Computed values

silicon carbide (SiC) (space group P6₃mc), 4H phase, strain applied normal to the (112̄0) plane with in-plane lattice vectors fixed; r2SCAN; effective elastic modulus of the slowest sound wave at tensile strain ε = 21%: 60.0 GPa
Al(CH3)Cp adsorbed on Al/Rh-terminated RhAl(110); RPBE//rev-vdW-DF2 (remark: the same calculation in rev-vdW-DF2 missed its lab check); E_f [reference phases: Al(s), CH₄(g), H₂(g)]: 6.05 eV